First-principles data

compound, symmetry, system, functional, remark, result
HCO adsorbed on Ir(111) precovered with 11.6 F per nm², -, 1.03 nm² cell, RPBE//rev-vdW-DF2, the same calculation in rev-vdW-DF2 missed its lab check on clean surfaces, formation energy w.r.t. CH4(g) + H2O(g) + H2(g) 1.63 eV; ΔΔE_ads vs. clean surface (positive = weaker binding) -0.15 eV
wurtzite GaN, No. 186, "vacancy-assisted diffusion of substitutional Be on Ga sites, path: the lowest for long-range travel within one plane, charge -4", HSE06, the pair may not be bound; not checked against measurements, migration energy 1.95 eV
α-cristobalite SiO2 (101) with silanol number αOH = 4.9 nm⁻² (single silanols), -, "surface O atom (bonded to Si, and to Hf of the adsorbate; 0.4 Å below the adsorbate-free surface's top heavy atom) beside the adsorbed product of the step O-Hf(C5H5)(NMe2)2* + H2O → O-Hf(C5H5)(NMe2)(OH)* + HNMe2 (earlier: HfCp(NMe2)3 binds at O-H and loses NMe2 as HNMe2), θ = 0.61 nm⁻²", HSE06 ΔSCF on r²SCAN+rVV10 geometries, "its lab check passed, but had no case like this; the product may have lower forms", O 1s XPS binding energy referred to the vacuum level of the surface before adsorption and calibrated to a single measured peak 536.59 eV; O 1s CLS relative to the substrate component -1.36 eV
bare Cu(111) slab, -, "H2O adsorbed on a full inhibitor layer of ethanol (bound by EtOH → C2H5O* + ½ H2; 4.7 per nm²), 1.48 nm² slab cell, gas phase at 10 Pa", transition-state theory on rev-vdW-DF2//r²SCAN+rVV10, r2SCAN+rVV10 missed its lab check on layers' densities and losses; includes a rearrangement of the surface, "base-10 logarithm of the equilibrium fractional coverage of the intact adsorbate at 250 °C, without reactions -8.6"